Calculated properties

Compound & Symmetry & System & Functional & Remark & Result \\
\hline
an extra Nb atom in hydrogenated amorphous silicon nitride (SiN:H) with 20% H & - & charge +1, mean over cells' lowest sites & r2SCAN & this method missed its lab check; the glass is a bond-switching model & minimum interatomic distance to Nb 1.75 Å \\
Si & Fd$\bar{3}$m & Nb_Si at the 90° Shockley partial, Burgers vector 1/6⟨112⟩, line along ⟨110⟩, glide plane (111), core structure: glide set, with the double-period reconstruction, one defect per 15.4 Å of line & r2SCAN & - & nearest-neighbor distance of Nb at the dislocation core, charge state 0 2.41 Å; Löwdin atomic charge of Nb at the dislocation core (defect charge state 0) 0.48 e; Hirshfeld-projected atomic moment of niobium at the dislocation core for defect charge 0 0.67 Bohr magnetons; lowest-energy site to core center distance (q = 0) 0.4 Å; Voronoi excess volume, before segregation, of its most favourable core site at charge 0 2.3 % \\